Computed values

When Be-doped rock-salt MgO (1 Be replacing Mg in 16 formula units) ((001) film clamped to the lattice of VN, space group Cm) is calculated with r2SCAN+rVV10 (remark: not checked against measurements), the mean bond distance around Mg is 2.067 Å, the minimum Mg bond distance d_min is 2.005 Å, the effective number of nearest neighbors around Mg is 5.9, the largest Mg displacement magnitude u_max from ideal positions is 0.08 Å, the mean bond distance around Be is 1.694 Å and the minimum Be bond distance d_min is 1.690 Å.

We ran LDA on r2SCAN+rVV10 geometries on a hexagonal wurtzite Ga0.67Sc0.33N(0001) slab between the Ta-terminated (111) surfaces of two TaN electrodes shorted together (8 cation planes thick, ordered alloy with zigzag chains of the rarer cation, rock-salt TaN strained to fit the film, single domain) (remark: the same calculation in r2SCAN+rVV10 missed its lab check; the electrode is strained by up to 6.5%; an interface reacted; includes any change in the interface's bonding) and found that its electron barrier with polarization pointing away from the electrode minus that with it pointing toward the electrode is 0.68 eV.

We ran B2GP-PLYP-D3(BJ)//ωB97X-D3(BJ) on gaseous PdO(OH) (name: hydroxooxopalladium) (remark: the doublet is spin-contaminated, so the true gap may differ much) and found that its ΔEel(quartet → doublet) is 0.22 eV.

When the aqueous cleavage of the Si-Si bond of SiH(SiH3)2-SiH3 (a cluster model of silicon) by HO2⁻ (keeping its O-O bond) (3 further explicit waters, etchant at 1 mol/L, associative path) is calculated with B3LYP-D4/C-PCM (remark: this method missed its lab check), the Gibbs energy change at 25 °C on going from the structure at the foot of the ωB97M-V barrier to the one at its top is 103.4 kJ mol⁻¹.

When SiI adsorbed on Si-terminated IrSi(011) (axes b < a < c) is calculated with optB88-vdW//rev-vdW-DF2 (remark: the same calculation in rev-vdW-DF2 missed its lab check; an adsorbate has partly split; some starts fell apart, so it may be short-lived), the ΔEf (vs. SiH4(g), HI(g), H2(g)) is -1.93 eV.

When one Ne atom in a-HfSiO4 (at one cell's bottleneck, in a ring of 3 Hf, 4 Si and 7 O atoms, centred 1.46 Å from the nearest atom of the undisturbed glass, closest contact Ne to O 2.32 Å) is calculated with rev-vdW-DF2 on r2SCAN+rVV10 geometries (remark: not checked against measurements; a learned potential made the glass; the top is approximate, as no saddle converged), the Ea for permeation (highest transition state on the easiest route through the glass vs. the free gas) is 1.38 eV and the bottleneck energy of the easiest diffusion path through the glass, relative to the most stable site is 1.50 eV.

We ran B3LYP-D4/C-PCM with 12 explicit outer waters on [NbO(C3H2O4)(OH)(H2O)2] in water (octahedral, singlet, ligand bound by 2 carboxyl O; ligand, in any protonation state: malonate) and found that its average Nb–O(carboxyl) bond length is 2.081 Å, its mean Nb–O(oxido) bond length is 1.751 Å, its ⟨r(Nb–OOH)⟩ is 1.888 Å, its mean bond length ⟨Nb–Ow⟩ is 2.200 Å, its count of donated hydrogen bonds to outer-sphere water is 5 and its count of accepted hydrogen bonds from outer-sphere water is 6.

When an O atom (bonded to C, and to Ga of the surface) of intact adsorbed HCOOH on amorphous InGaZnO4 with 6.9 OH per nm² (coverage 0.86 per nm²) is calculated with HSE06 ΔSCF on r2SCAN+rVV10 geometries (remark: not checked against measurements; one small patch, and a learned potential made the glass; the surface is metastable, as it has a lower form), the O 1s XPS chemical shift referenced to the O atom bonded to C in the free HCOOH molecule is -1.49 eV.

We ran transition-state theory on optB88-vdW//r2SCAN+rVV10 on the reaction O-H* + Ru(EtCp)2 → O-Ru(EtCp)* + EtCpH (Ru(EtCp)2 = bis(ethylcyclopentadienyl)ruthenium) at a full inhibitor layer of benzotriazole (bound by benzotriazole + OH* → C6H4N3* + H2O; 2.1 per nm²) on a-SiO2 (4.1 OH/nm²) (1.45 nm² cell, gas at 10 Pa) (remark: not checked against measurements; an unconfirmed saddle; one patch of a glass that a learned potential made; the slab has a lower form; with estimated vibrations) and found that its kB T² d ln k/dT for the reaction from the adsorbed state at 250 °C is 2.31 eV, its log10 of the surface reaction rate constant relative to the adsorbed state, k in s⁻¹, T = 250 °C is -11.2, its common logarithm of the rate coefficient for the reverse process (per second) at 250 °C is 5.0 and its log10 of the reactive sticking coefficient at 250 °C is -17.6.

We ran rev-vdW-DF2 on solid Zn2(C14H25N2Si)2(Me)2 (C14H25N2Si has SMILES CC(C)C(C)(C)[Si](C)(C)[N-]Cc1ccccn1) (molecular crystal, space group P21/c, 2 formula units per primitive cell) and found that its mass density is 1.378 g cm⁻³ and its lattice constant along the unique axis is 9.745 Å.

When the gas-phase reaction V(O)Et3 → V(O)Et2 + Et is calculated with PBE0-D3(BJ), the V-C internuclear distance to the outgoing ligand in the undissociated reactant is 2.013 Å, the total Wiberg-Mayer bond order to the dissociating ligand is 0.84, the relaxed force constant (1/compliance constant) of the scissile bond is 208 N/m, the net charge on the dissociating ligand in the undissociated reactant from Bader analysis is -0.36 e and the electronic dissociation energy to frozen fragments is 264 kJ mol⁻¹.

We ran r²SCAN on Pt (Fm-3m) (in shear on (111) along [-1-12], other stresses relaxed) (remark: a lower, probably false magnetic state was set aside; past the first instability in r2SCAN) and found that its length of the most stretched Pt–Pt bond at 7% shear strain is 2.862 Å, its length of the most stretched Pt–Pt bond at 10.5% shear strain is 2.915 Å, its length of the most stretched Pt–Pt bond at 12.2% shear strain is 2.941 Å, its length of the most stretched Pt–Pt bond at 14% shear strain is 2.967 Å, its length of the most stretched Pt–Pt bond at 15.8% shear strain is 2.995 Å and its length of the most stretched Pt–Pt bond at 17.5% shear strain is 3.024 Å.